First-principles data

double perovskite Ca2FeOsO6 was studied in r2SCAN+U, where its effective density of states in the valence band at 300 K equals 3.1e+20 cm⁻³, its ΔE to next VB (same spin) equals 0.00 eV and its depth of the opposite-spin valence-band top below the VBM equals 1.26 eV.
Within r2SCAN+U, Li2CaMoF8 (I-4, #82) is found to have an effective density of states in the valence band at 300 K of 2.3e+20 cm⁻³, a ΔE to next VB (same spin) of 0.75 eV and a depth of the opposite-spin valence-band top below the VBM of 2.46 eV.
K3CeNp2O9 (Cm, #8) was studied in r2SCAN, where its effective density of states in the valence band at 300 K equals 8e+20 cm⁻³, its ΔE to next VB (same spin) equals 0.46 eV and its depth of the opposite-spin valence-band top below the VBM equals 1.14 eV.
Within r2SCAN+rVV10, CsEuBr3 (Pnma, #62) is found to have an effective density of states in the valence band at 300 K of 1.7e+21 cm⁻³ and a ΔE to next VB (same spin) of 0.00 eV.
Within r2SCAN+rVV10, Pb2Cu2Cl7 (C2/m) is found to have an effective density of states in the valence band at 300 K of 1.9e+20 cm⁻³, a ΔE to next VB (same spin) of 0.00 eV and a depth of the opposite-spin valence-band top below the VBM of 0.21 eV.
CoRhF6 (C2, #5) was studied in r2SCAN+U, where its effective density of states in the valence band at 300 K equals 6.6e+20 cm⁻³, its ΔE to next VB (same spin) equals 0.03 eV and its depth of the opposite-spin valence-band top below the VBM equals 0.25 eV.
Within r2SCAN, RbTl2F8 (C2/m, #12) is found to have an effective density of states in the valence band at 300 K of 2.4e+20 cm⁻³, a ΔE to next VB (same spin) of 0.04 eV and a depth of the opposite-spin valence-band top below the VBM of 0.04 eV.
NbP2O7 (P21, #4) was studied in r2SCAN, where its effective density of states in the valence band at 300 K equals 1.9e+20 cm⁻³ and its ΔE to next VB (same spin) equals 0.01 eV.
RbTl2UCl8 (P2/m) was studied in r2SCAN+rVV10, where its effective density of states in the valence band at 300 K equals 7.6e+20 cm⁻³, its ΔE to next VB (same spin) equals 0.21 eV and its depth of the opposite-spin valence-band top below the VBM equals 0.01 eV.
Within r2SCAN+U+rVV10, Cs2VI2Cl4 (Immm) is found to have an effective density of states in the valence band at 300 K of 8.1e+19 cm⁻³, a ΔE to next VB (same spin) of 0.00 eV and a depth of the opposite-spin valence-band top below the VBM of 0.00 eV.
Within r2SCAN, Sr2AmTaO6 (P21/c, #14) is found to have an effective density of states in the valence band at 300 K of 1.8e+20 cm⁻³, a ΔE to next VB (same spin) of 0.00 eV and a depth of the opposite-spin valence-band top below the VBM of 2.57 eV.
Within r2SCAN, K2Ag2US4 (C2/m, #12) is found to have an effective density of states in the valence band at 300 K of 1.1e+20 cm⁻³, a ΔE to next VB (same spin) of 0.37 eV and a depth of the opposite-spin valence-band top below the VBM of 0.80 eV.